Computed values

formula  symmetry  case  method  calculated width of the largest electronic gap close to EF [eV]  calculated E_LUMO − E_HOMO [eV]  measured
CuAu-ordered copper indium disulfide  #115  copper-site germanium, 1 out of 8  HSE  1.124  0.000  undoped CuInS2 (tetragonal, I-42d): band gap 1.5 eV (direct)